Calculated properties

a-InGaZnO (In:Ga:Zn = 3:1:2), O atom (bonded to 2 In and 2 Zn at 1.98 to 2.18 Å), pristine structure from quench run 2
functional: r2SCAN with semicore states
remark: such values missed their lab check; a learned potential made the glass
¹⁷O C_Q: 2.51 MHz

atomic O adsorbed on InP(100)-(2×2), ending in P dimers with one H each, surface concentration 0.72E14 cm-2
functional: r2SCAN+rVV10
remark: a bond of the surface opens
closest bonding distance of adsorbate O to surface In: 2.12 Å
closest bonding distance of adsorbate O to surface P: 1.55 Å

reduced-density amorphous InGaZnO4 (ρ = 5.53 g cm⁻³), O atom (bonded to 2 Ga and 1 Zn; 3.14 Å from the defect) at interstitial H (charge +1; as a hydroxyl; nearest metals Zn at 2.5 Å, Ga at 2.5 Å, Zn at 2.5 Å, Ga at 2.7 Å and Zn at 3.0 Å)
functional: HSE06 on r2SCAN geometries
remark: such values missed their lab check; a learned potential made the glass
¹⁷O C_Q: 5.56 MHz

cyclo-CH2CH2CH2CH2CH2CH2_ads at the Ir(111) surface
functional: rev-vdW-DF2
d(C–C) in the adsorbate: 1.52 Å

AlI3 (aluminum iodide) (space group P21/c)
functional: RPBE//rev-vdW-DF2
remark: on a k-mesh that can miss the band edges
calculated E_gap: 3.1 eV

an N vacancy near the interface of Si3N4 on the polar faces of GaN, 3.4 Å into the amorphous Si3N4 from interface 1, the Ga face, (0001), of GaN against Si3N4, total charge +2, reaction: H in the N vacancy → the vacancy + H on a nearby anion
functional: HISS
remark: one path at one site in one model; not checked against measurements
activation energy of the reverse reaction: 2.10 eV

wurtzite AlN, (Va_Al + Be_Al) complex, total magnetic moment 2 μB for q = +2 and 1 μB for q = +1
functional: HSE06
remark: the same atoms are lower as another defect; such values missed their lab check
E_rel (q = +2, from the q = +1 geometry): 0.77 eV
Huang–Rhys factor in charge state +2, starting from the geometry of charge state +1: 11
effective mode energy in charge state +2, one-dimensional +2/+1 configuration coordinate: 60 meV
E_rel (q = +1, from the q = +2 geometry): 0.69 eV
Huang–Rhys factor in charge state +1, starting from the geometry of charge state +2: 9.8
effective mode energy in charge state +1, one-dimensional +2/+1 configuration coordinate: 60 meV

rutile TiO2/HfO2 (100) superlattice, layers 1 and 3 cation planes thick, unstressed P2 cell, in the ideal rutile frame
functional: PBEsol on r2SCAN+rVV10 geometries
remark: not checked against measurements
a-axis Born effective charge averaged over the Ti atoms: 4.79 e
⟨Z*bb⟩ of Ti: 5.29 e
average c-axis Born charge of titanium: 5.58 e
a-axis Born effective charge averaged over the Hf atoms: 5.72 e
⟨Z*bb⟩ of Hf: 5.58 e
average c-axis Born charge of hafnium: 6.25 e

SiH2Cl2 on TiN(111) with surface NH groups at full coverage in the next nitrogen lattice positions, coverage 1.08 × 10¹⁴ cm⁻², molecular state
functional: r2SCAN+rVV10
remark: an idealized termination
adsorbate charge state from Bader charge analysis (net charge, electron gain negative): 0.00 e
work function shift upon adsorption: -0.04 eV

Rh-Al compound RhAl (space group Pm-3m), unsupported (110) film with a thickness of 0.84 nm, made, 4-layer slab at 300 K, current in the [001] direction
functional: PBEsol + non-self-consistent spin-orbit coupling on rescaled r2SCAN geometries
remark: not checked against measurements
ballistic conductance normalised to width: 8.03 G₀/nm
ballistic conductance per unit cross-sectional area: 0.740 ×10¹⁵ S/m²
per-area ballistic conductance ratio (G/A)/(G/A)_bulk: 1.55
(σ/τ)/(σ/τ)_bulk at equal constant τ: 1.20

Ga dangling bond back-bonded to three N atoms near the interface of SiO2 on the polar faces of GaN, 0.7 Å deep in GaN, interface 1, Ga-face (0001) GaN/SiO2
functional: r2SCAN
remark: one site in one model; one charge is only metastable; the same calculation in HSE06 failed its lab check on Si and SiC
0/-1 trap level above the GaN valence band edge: 3.07 eV

cubic BAs (space group F-43m), Fe on B's site, neutral, 1 unpaired electron
functional: PBEsol (partly with r2SCAN force constants) + T-matrix and Boltzmann transport
remark: the same calculation in r2SCAN missed its lab check; leaves out scattering by the defect's spin or reorientation; rough, as its spin state depends on the k-points
lattice thermal conductivity κL (300 K, 1e17 defects/cm³): 1220 W/mK
κL at 300 K with 1 × 10¹⁸ defects/cm³: 1000 W/mK
phonon contribution to the thermal conductivity at 300 K with 1 × 10¹⁹ defects per cm³: 413 W/mK
lattice thermal conductivity (LTC) with 1 × 10^20 defects/cm^3 at T = 300 K: 82.7 W/mK

HfO2 (hafnium oxide) (space group Pca21), Cu_i, ground-state configuration along the migration path
functional: HSE06
remark: not checked against measurements
trace of the relaxation volume tensor for q = +1, EF at the VBM: 9.3 Å3
charge-state +1 relaxation volume, Fermi level pinned to the conduction band edge: 10.7 Å3

amorphous Si3N4 (NH2: 4.3 nm⁻², NH: 4.3 nm⁻²), N atom (bonded to 2 C and Sn, and to Si of the surface) of intact adsorbed Sn(NMe2)4, areal coverage of 0.86 per square nanometer
functional: r2SCAN ΔSCF on r2SCAN+rVV10 geometries
remark: its lab check passed, but had no case like this; one small patch, and a learned potential made the glass; the surface is metastable, as it has a lower form; partly dissociated, with a bond stretched by over 18%; a bond of the surface opens
N 1s binding energy (referenced to the vacuum level of the adsorbate-free surface, calibrated to one measured line): 403.61 eV
N 1s BE shift from the substrate signal: 2.59 eV
N 1s CLS in the initial-state approximation, relative to the substrate peak: 2.67 eV
final-state component of the N 1s CLS (referenced to the substrate line): -0.08 eV

low-cristobalite SiO2 (101) facet terminated by single silanols at 4.9/nm², O atom (in C2H7O2Si; bonded to O and Si) of the adsorbed product of the step O-SiMe2(NMe2)* + H2O2 → O-SiMe2(OOH)* + HNMe2 (earlier: SiMe2(NMe2)2 binds at O-H and loses NMe2 as HNMe2), areal coverage of 0.61 per square nanometer
functional: HSE06 ΔSCF on r2SCAN+rVV10 geometries
remark: its lab check passed, but had no case like this; the product may have lower forms; less sure, as electrons probably drifted into a level that the hole pulls down
O 1s binding energy (referenced to the vacuum level of the adsorbate-free surface, calibrated to one measured line): 538.88 eV
O 1s BE shift from the substrate signal: 0.93 eV

Ta(N(CH3)2) adsorbed on N-terminated ε-TaN(10-11)
functional: rev-vdW-DF2
remark: this method missed its lab check
formation energy referenced to solid Ta and gas-phase CH4, NH3 and H2: 1.26 eV

(0001)-oriented wurtzite Al0.67Sc0.33N between short-circuited iridium-terminated IrAl(001) electrodes, single-domain ordered alloy film of 8 cation planes, less abundant cation in zigzag chains, atomically sharp contacts to CsCl-type IrAl strained to the film
functional: LDA on r2SCAN+rVV10 geometries
remark: the same calculation in HSE06 missed its lab check; the electrode is strained by up to 5.7%
electron injection barrier at the electrode from which the polarization points away: 1.38 eV
electron Schottky barrier height with polarization pointing toward the interface: 0.98 eV
hole barrier height for polarization directed away from the interface: 1.26 eV
p-type SBH (polarization into the interface): 1.67 eV

a free-standing (111) film of 4 cation layers cut from monoclinic (P21/c) Hf0.5Zr0.5O2, Hf and Zr in alternate planes, bare
functional: r2SCAN+rVV10
remark: not checked against measurements
surface energy per unit area (mean of both faces): 1.6 J m-2
energy difference E − Em (m: bulk monoclinic P21/c phase): 628.6 meV per cation
size of the vacuum-level shift from one face to the other: 0.01 eV

Σ17 (530)[001] symmetric tilt grain boundary in CsCl-type IrAl
functional: r2SCAN
largest cavity radius, center to nearest nucleus: 2.24 Å

Hdmpd adsorbed on Ru(10-15), Hdmpd: 2,4-dimethyl-1,3-pentadiene
functional: rev-vdW-DF2
remark: this method missed its lab check
adsorbate binding energy (negative = attractive): -3.23 eV
formation energy relative to CH4(g) and H2(g): 3.17 eV

reaction CH4* → CH3* + H* on Al-terminated θ-CuAl2(001) precovered with 4.1 CH3 per nm², slab cell with a surface area of 1.46 nm²
functional: harmonic transition-state theory on rev-vdW-DF2
remark: this method missed its lab check on clean surfaces' barriers; the surface itself rearranges
log10 of the forward rate constant in s⁻¹ at 200 °C: -4.2
log10 of the forward rate constant in s⁻¹ at 300 °C: -1.6
log10 of the forward rate constant in s⁻¹ at 400 °C: 0.2
log10(k_rev/s⁻¹) at 300 °C, per site at unit coverages: 2.1
log10 of the unblocked reaction probability per gas-surface encounter at 300 °C (no blocking by the layer): -12.3

gas-phase dissociation ZnMeCl⁻ → ZnCl⁻ + CH3
functional: ωB97M-V//ωB97X-D3(BJ)
remark: not checked against measurements
D(0 K): 1.22 eV

4H-SiC (space group P63mc), B on C's site next to interstitial C, 4H polytype, charge -1, Cs symmetry, local vibrational mode: the highest of 3 found about its light atoms, shared by the defect's C and B
functional: r2SCAN
fraction of the mode's kinetic energy localized on the defect's B atom: 0.56
fraction of the mode's kinetic energy localized on the defect's C atom: 0.41
tilt of the defect B atom's oscillation direction away from the c-axis: 24 deg

Pt-Al compound PtAl (space group P213), random substitution of platinum by aluminum, 6.2 defects per 100 lattice sites, i.e. 12% of the Pt sublattice, static lattice, directionally averaged
functional: PBEsol + Kubo-Greenwood
remark: not checked against measurements; the host has few or slow carriers, so it may be off severalfold
residual resistivity ρ0: 124 μΩ-cm
ρ_res/c (c = defect concentration): 20 μΩ cm per % of sites

reaction Mo(CH2CHCH2)Cp(CO)2* → Mo(CH2CHCH2)Cp(CO)* + CO* on Mo(110) precovered with 4.6 O per nm², slab cell with a surface area of 1.75 nm²
functional: optB88-vdW//rev-vdW-DF2
remark: the same calculation in rev-vdW-DF2 missed its lab check on clean surfaces' barriers
Ea from the adsorbed reactant: 0.24 eV
transition-state energy relative to the gas-phase reactant: -4.07 eV
transition-state destabilization relative to the clean surface, both energies referenced to the gas (positive = less stable): 0.43 eV

H-covered Si(001)-2×1, strained by +3.0% in its plane, reaction BH3(g) + H* → BH2* + H2(g) (exchange with a surface group; the two bonds swap partners) at a surface Si atom, 2.51 nm² cell
functional: RPBE//r2SCAN+rVV10
remark: not checked against measurements
ΔE_ads before reaction (negative if bound): -0.50 eV
E_rxn (separated products vs. separated reactants): 0.07 eV
energy change from separated reactants to products still adsorbed on the surface: 0.11 eV
desorption energy of the gas-phase product: -0.04 eV

polar orthorhombic (Pca21) ZrO2, epitaxially strained to the (001) plane of the polar phase at -1% biaxial strain, in its own lowest-energy orientation
functional: LDA
remark: not checked against measurements
smallest pseudocubic lattice constant: 4.966 Å
middle pseudocubic lattice parameter: 5.067 Å
maximum pseudocubic lattice parameter: 5.161 Å

amorphous-phase Hf2Si2O5N2, reaction Si-N + H2O → Si-OH + H-N of one molecule with one Si-N bond, at one 1.78 Å bond picked for a low transition state and for a low product, with the attacked Si bonded to 3 O and 1 N, and the leaving N to 3 Si at angles of 116° and 120° to the bond
functional: r2SCAN on r2SCAN+rVV10 geometries
remark: barely checked against measurements; a learned potential made the glass; probably about 0.2 eV too low, to judge by coupled cluster on molecules; the search is unsure in glasses with a metal
energy of the transition state with respect to the separated reactants (free molecule and glass): -0.01 eV
barrier to reaction from the molecule's energetically most favourable state beside the bond: 0.17 eV

gaseous ZrEtCl3⁺, doublet, cation of: trichloro(ethyl)zirconium
functional: ωB97X-D3(BJ)
distance from central Zr to ligand C: 2.442 Å
distance from central Zr to ligand Cl: 2.271 Å
minimum C-Zr-Cl angle: 99 deg
largest ∠C–Zr–Cl: 113 deg
smallest angle between two Zr–Cl bonds at the same Zr atom: 111 deg
max. bond angle Cl-Zr-Cl: 114 deg

P at the Σ3(112)[1-10] symmetric tilt GB in fcc Cu, occupying Cu lattice sites, 3.19 solutes per nm²
functional: r2SCAN
shortest phosphorus-copper distance: 2.37 Å
net Bader charge of the P solute atom: -0.59 e
GB expansion along the plane normal, referenced to the clean GB: 0.11 Å

gas-phase reaction LaEt3 → LaHEt2 + C2H4
functional: PBE0-D3(BJ)
remark: not checked against measurements
enthalpy of reaction at 298 K: 134.2 kJ/mol
ΔrS(298 K, 1 bar): 159 J/(mol K)

MoHF + H channel of gas-phase MoH2F dissociation
functional: PBE0-D3(BJ)//ωB97X-D3(BJ)
remark: not checked against measurements
BDE at 0 K: 2.47 eV